Simulation summary

With scalar-relativistic r2SCAN, we obtain for an isolated pair of neutral C and In atoms (lowest electronic state found, classical scattering by the repulsive part of the potential, by centre-of-mass energy) (remark: not checked against measurements) a momentum-transfer cross section (at 100 eV) of 2.68 Å², a momentum-transfer cross section (at 300 eV) of 1.54 Å², a momentum-transfer cross section (at 1000 eV) of 0.747 Å² and a momentum-transfer cross section (at 3000 eV) of 0.325 Å².
Calculations on the copper–niobium neutral-atom pair in isolation (lowest electronic state found, classical scattering by the repulsive part of the potential, by centre-of-mass energy) with scalar-relativistic LDA (remark: not checked against measurements) yield a momentum-transfer cross section (at 100 eV) of 3.80 Å², a momentum-transfer cross section (at 300 eV) of 2.42 Å², a momentum-transfer cross section (at 1000 eV) of 1.38 Å² and a momentum-transfer cross section (at 3000 eV) of 0.740 Å².
With scalar-relativistic r2SCAN, we obtain for the carbon–tellurium neutral-atom pair in isolation (lowest electronic state found, classical scattering by the repulsive part of the potential, by centre-of-mass energy) (remark: not checked against measurements) a momentum-transfer cross section (at 100 eV) of 2.98 Å², a momentum-transfer cross section (at 300 eV) of 1.67 Å², a momentum-transfer cross section (at 1000 eV) of 0.791 Å² and a momentum-transfer cross section (at 3000 eV) of 0.340 Å².
Calculations on the lithium–rhodium neutral-atom pair in isolation (lowest electronic state found, classical scattering by the repulsive part of the potential, by centre-of-mass energy) with scalar-relativistic ωB97M-V (remark: not checked against measurements) yield a momentum-transfer cross section (at 100 eV) of 1.86 Å², a momentum-transfer cross section (at 300 eV) of 1.00 Å², a momentum-transfer cross section (at 1000 eV) of 0.445 Å² and a momentum-transfer cross section (at 3000 eV) of 0.175 Å².
Calculations on the iodine–iridium neutral-atom pair in isolation (lowest electronic state found, classical scattering by the repulsive part of the potential, by centre-of-mass energy) with scalar-relativistic ωB97M-V (remark: not checked against measurements) yield a momentum-transfer cross section (at 100 eV) of 5.73 Å², a momentum-transfer cross section (at 300 eV) of 3.82 Å², a momentum-transfer cross section (at 1000 eV) of 2.21 Å² and a momentum-transfer cross section (at 3000 eV) of 1.24 Å².
Calculations on the helium–osmium neutral-atom pair in isolation (lowest electronic state found, classical scattering by the repulsive part of the potential, by centre-of-mass energy) with scalar-relativistic MP2 (remark: not checked against measurements) yield a momentum-transfer cross section (at 100 eV) of 1.67 Å², a momentum-transfer cross section (at 300 eV) of 0.900 Å², a momentum-transfer cross section (at 1000 eV) of 0.394 Å² and a momentum-transfer cross section (at 3000 eV) of 0.158 Å².
With scalar-relativistic LDA, we obtain for the chlorine–chromium neutral-atom pair in isolation (lowest electronic state found, classical scattering by the repulsive part of the potential, by centre-of-mass energy) (remark: not checked against measurements) a momentum-transfer cross section (at 100 eV) of 3.08 Å², a momentum-transfer cross section (at 300 eV) of 1.84 Å², a momentum-transfer cross section (at 1000 eV) of 0.915 Å² and a momentum-transfer cross section (at 3000 eV) of 0.420 Å².
Calculations on the chlorine–lanthanum neutral-atom pair in isolation (lowest electronic state found, classical scattering by the repulsive part of the potential, by centre-of-mass energy) with scalar-relativistic PBE0 (remark: not checked against measurements) yield a momentum-transfer cross section (at 100 eV) of 4.74 Å², a momentum-transfer cross section (at 300 eV) of 2.83 Å², a momentum-transfer cross section (at 1000 eV) of 1.39 Å² and a momentum-transfer cross section (at 3000 eV) of 0.679 Å².
Calculations on the sulfur–osmium neutral-atom pair in isolation (lowest electronic state found, classical scattering by the repulsive part of the potential, by centre-of-mass energy) with scalar-relativistic CCSD(T) (remark: not checked against measurements) yield a momentum-transfer cross section (at 100 eV) of 3.96 Å², a momentum-transfer cross section (at 300 eV) of 2.53 Å², a momentum-transfer cross section (at 1000 eV) of 1.36 Å² and a momentum-transfer cross section (at 3000 eV) of 0.697 Å².
With scalar-relativistic ωB97M-V, we obtain for an isolated pair of neutral Ti and Pb atoms (lowest electronic state found, classical scattering by the repulsive part of the potential, by centre-of-mass energy) (remark: not checked against measurements) a momentum-transfer cross section (at 100 eV) of 4.96 Å², a momentum-transfer cross section (at 300 eV) of 3.03 Å², a momentum-transfer cross section (at 1000 eV) of 1.63 Å² and a momentum-transfer cross section (at 3000 eV) of 0.869 Å².
With scalar-relativistic MP2, we obtain for the hydrogen–silicon neutral-atom pair in isolation (lowest electronic state found, classical scattering by the repulsive part of the potential, by centre-of-mass energy) (remark: not checked against measurements) a momentum-transfer cross section (at 100 eV) of 0.698 Å², a momentum-transfer cross section (at 300 eV) of 0.246 Å² and a momentum-transfer cross section (at 1000 eV) of 0.0682 Å².
With scalar-relativistic LDA, we obtain for an isolated pair of neutral N and Cs atoms (lowest electronic state found, classical scattering by the repulsive part of the potential, by centre-of-mass energy) (remark: not checked against measurements) a momentum-transfer cross section (at 100 eV) of 3.09 Å², a momentum-transfer cross section (at 300 eV) of 1.82 Å², a momentum-transfer cross section (at 1000 eV) of 0.869 Å² and a momentum-transfer cross section (at 3000 eV) of 0.389 Å².
With scalar-relativistic ωB97M-V, we obtain for the aluminum–lead neutral-atom pair in isolation (lowest electronic state found, classical scattering by the repulsive part of the potential, by centre-of-mass energy) (remark: not checked against measurements) a momentum-transfer cross section (at 100 eV) of 4.19 Å², a momentum-transfer cross section (at 300 eV) of 2.57 Å², a momentum-transfer cross section (at 1000 eV) of 1.34 Å² and a momentum-transfer cross section (at 3000 eV) of 0.668 Å².
Calculations on the strontium–indium neutral-atom pair in isolation (lowest electronic state found, classical scattering by the repulsive part of the potential, by centre-of-mass energy) with scalar-relativistic CCSD(T) (remark: not checked against measurements) yield a momentum-transfer cross section (at 100 eV) of 5.30 Å², a momentum-transfer cross section (at 300 eV) of 3.24 Å², a momentum-transfer cross section (at 1000 eV) of 1.81 Å² and a momentum-transfer cross section (at 3000 eV) of 0.954 Å².
Calculations on the silicon–antimony neutral-atom pair in isolation (lowest electronic state found, classical scattering by the repulsive part of the potential, by centre-of-mass energy) with scalar-relativistic r2SCAN (remark: not checked against measurements) yield a momentum-transfer cross section (at 100 eV) of 4.01 Å², a momentum-transfer cross section (at 300 eV) of 2.40 Å² and a momentum-transfer cross section (at 1000 eV) of 1.25 Å².
Calculations on the zinc–germanium neutral-atom pair in isolation (lowest electronic state found, classical scattering by the repulsive part of the potential, by centre-of-mass energy) with scalar-relativistic LDA (remark: not checked against measurements) yield a momentum-transfer cross section (at 100 eV) of 3.62 Å², a momentum-transfer cross section (at 300 eV) of 2.32 Å², a momentum-transfer cross section (at 1000 eV) of 1.27 Å² and a momentum-transfer cross section (at 3000 eV) of 0.644 Å².
Calculations on an isolated pair of neutral O atoms (lowest electronic state found, classical scattering by the repulsive part of the potential, by centre-of-mass energy) with scalar-relativistic r2SCAN (remark: not checked against measurements; the basis may hold a barely bound electron too tightly) yield a momentum-transfer cross section (at 100 eV) of 1.21 Å², a momentum-transfer cross section (at 300 eV) of 0.696 Å², a momentum-transfer cross section (at 1000 eV) of 0.295 Å² and a momentum-transfer cross section (at 3000 eV) of 0.101 Å².
With scalar-relativistic ωB97M-V, we obtain for an isolated Rh⁰–Rh⁰ atom pair (lowest electronic state found, classical scattering by the repulsive part of the potential, by centre-of-mass energy) (remark: not checked against measurements) a momentum-transfer cross section (at 100 eV) of 4.56 Å², a momentum-transfer cross section (at 300 eV) of 3.04 Å², a momentum-transfer cross section (at 1000 eV) of 1.80 Å² and a momentum-transfer cross section (at 3000 eV) of 0.993 Å².
With scalar-relativistic r2SCAN, we obtain for an isolated pair of neutral Fe and Pb atoms (lowest electronic state found, classical scattering by the repulsive part of the potential, by centre-of-mass energy) (remark: not checked against measurements) a momentum-transfer cross section (at 100 eV) of 4.80 Å², a momentum-transfer cross section (at 300 eV) of 3.02 Å², a momentum-transfer cross section (at 1000 eV) of 1.67 Å² and a momentum-transfer cross section (at 3000 eV) of 0.918 Å².
With scalar-relativistic r2SCAN, we obtain for the helium–nitrogen neutral-atom pair in isolation (lowest electronic state found, classical scattering by the repulsive part of the potential, by centre-of-mass energy) (remark: not checked against measurements) a momentum-transfer cross section (at 100 eV) of 0.571 Å², a momentum-transfer cross section (at 300 eV) of 0.255 Å², a momentum-transfer cross section (at 1000 eV) of 0.0758 Å² and a momentum-transfer cross section (at 3000 eV) of 0.0184 Å².
Calculations on the scandium–arsenic neutral-atom pair in isolation (lowest electronic state found, classical scattering by the repulsive part of the potential, by centre-of-mass energy) with scalar-relativistic CCSD(T) (remark: not checked against measurements; less sure, as one determinant describes the pair poorly) yield a momentum-transfer cross section (at 100 eV) of 3.89 Å², a momentum-transfer cross section (at 300 eV) of 2.31 Å², a momentum-transfer cross section (at 1000 eV) of 1.14 Å² and a momentum-transfer cross section (at 3000 eV) of 0.568 Å².
Calculations on the cadmium–osmium neutral-atom pair in isolation (lowest electronic state found, classical scattering by the repulsive part of the potential, by centre-of-mass energy) with scalar-relativistic MP2 (remark: not checked against measurements) yield a momentum-transfer cross section (at 100 eV) of 5.45 Å² and a momentum-transfer cross section (at 300 eV) of 3.53 Å².
Calculations on the scandium–niobium neutral-atom pair in isolation (lowest electronic state found, classical scattering by the repulsive part of the potential, by centre-of-mass energy) with scalar-relativistic CCSD(T) (remark: not checked against measurements) yield a momentum-transfer cross section (at 100 eV) of 3.92 Å², a momentum-transfer cross section (at 300 eV) of 2.44 Å² and a momentum-transfer cross section (at 1000 eV) of 1.31 Å².
With scalar-relativistic Hartree-Fock, we obtain for the niobium–iodine neutral-atom pair in isolation (lowest electronic state found, classical scattering by the repulsive part of the potential, by centre-of-mass energy) (remark: not checked against measurements) a momentum-transfer cross section (at 100 eV) of 5.87 Å², a momentum-transfer cross section (at 300 eV) of 3.61 Å², a momentum-transfer cross section (at 1000 eV) of 1.93 Å² and a momentum-transfer cross section (at 3000 eV) of 1.04 Å².
With scalar-relativistic LDA, we obtain for an isolated pair of neutral Cr and Se atoms (lowest electronic state found, classical scattering by the repulsive part of the potential, by centre-of-mass energy) (remark: not checked against measurements) a momentum-transfer cross section (at 100 eV) of 3.75 Å², a momentum-transfer cross section (at 300 eV) of 2.33 Å², a momentum-transfer cross section (at 1000 eV) of 1.20 Å² and a momentum-transfer cross section (at 3000 eV) of 0.599 Å².
With scalar-relativistic CCSD(T), we obtain for the beryllium–yttrium neutral-atom pair in isolation (lowest electronic state found, classical scattering by the repulsive part of the potential, by centre-of-mass energy) (remark: not checked against measurements; less sure, as one determinant describes the pair poorly) a momentum-transfer cross section (at 100 eV) of 2.36 Å², a momentum-transfer cross section (at 300 eV) of 1.22 Å², a momentum-transfer cross section (at 1000 eV) of 0.522 Å² and a momentum-transfer cross section (at 3000 eV) of 0.204 Å².
With scalar-relativistic Hartree-Fock, we obtain for the gallium–thallium neutral-atom pair in isolation (lowest electronic state found, classical scattering by the repulsive part of the potential, by centre-of-mass energy) (remark: not checked against measurements) a momentum-transfer cross section (at 100 eV) of 4.87 Å², a momentum-transfer cross section (at 300 eV) of 3.17 Å², a momentum-transfer cross section (at 1000 eV) of 1.78 Å² and a momentum-transfer cross section (at 3000 eV) of 0.981 Å².
Calculations on an isolated pair of neutral P and Mo atoms (lowest electronic state found, classical scattering by the repulsive part of the potential, by centre-of-mass energy) with scalar-relativistic PBE0 (remark: not checked against measurements) yield a momentum-transfer cross section (at 100 eV) of 3.80 Å², a momentum-transfer cross section (at 300 eV) of 2.31 Å², a momentum-transfer cross section (at 1000 eV) of 1.14 Å² and a momentum-transfer cross section (at 3000 eV) of 0.548 Å².
Calculations on the hydrogen–silver neutral-atom pair in isolation (lowest electronic state found, classical scattering by the repulsive part of the potential, by centre-of-mass energy) with scalar-relativistic CCSD(T) (remark: not checked against measurements) yield a momentum-transfer cross section (at 100 eV) of 1.02 Å², a momentum-transfer cross section (at 300 eV) of 0.512 Å², a momentum-transfer cross section (at 1000 eV) of 0.188 Å² and a momentum-transfer cross section (at 3000 eV) of 0.0600 Å².
Calculations on the technetium–iodine neutral-atom pair in isolation (lowest electronic state found, classical scattering by the repulsive part of the potential, by centre-of-mass energy) with scalar-relativistic LDA (remark: not checked against measurements) yield a momentum-transfer cross section (at 100 eV) of 5.45 Å², a momentum-transfer cross section (at 300 eV) of 3.51 Å², a momentum-transfer cross section (at 1000 eV) of 1.94 Å² and a momentum-transfer cross section (at 3000 eV) of 1.05 Å².
Calculations on the zinc–selenium neutral-atom pair in isolation (lowest electronic state found, classical scattering by the repulsive part of the potential, by centre-of-mass energy) with scalar-relativistic LDA (remark: not checked against measurements) yield a momentum-transfer cross section (at 100 eV) of 3.63 Å², a momentum-transfer cross section (at 300 eV) of 2.33 Å², a momentum-transfer cross section (at 1000 eV) of 1.32 Å² and a momentum-transfer cross section (at 3000 eV) of 0.677 Å².
With scalar-relativistic r2SCAN, we obtain for the chromium–zinc neutral-atom pair in isolation (lowest electronic state found, classical scattering by the repulsive part of the potential, by centre-of-mass energy) (remark: not checked against measurements) a momentum-transfer cross section (at 100 eV) of 3.49 Å², a momentum-transfer cross section (at 300 eV) of 2.07 Å², a momentum-transfer cross section (at 1000 eV) of 1.07 Å² and a momentum-transfer cross section (at 3000 eV) of 0.562 Å².